{"formula": "Na2Zn2Se3", "sg": "C2/c", "xc": "r2SCAN+rVV10", "volume [Å³/atom]": 22.8}
{"formula": "CdBeGe2N4", "sg": "I-4", "xc": "DFT (r2SCAN)", "volume [Å³/atom]": 11.1}